First-principles data

According to DFT-HSE06, BaPd<sub>3</sub>Si<sub>2</sub> [C2/m] has a theoretical energy gap of 0.0 eV.
At the DFT-HSE06 level, disodium diselenide [P-62m] shows a theoretical energy gap of 0.8 eV.
At the DFT-HSE06 level, SrPdP<sub>2</sub>O<sub>7</sub> [Imma] shows a theoretical energy gap of 2.5 eV.
At the DFT-HSE06 level, Na<sub>2</sub>BaCrO<sub>4</sub> [I-42m] shows a theoretical energy gap of 3.9 eV.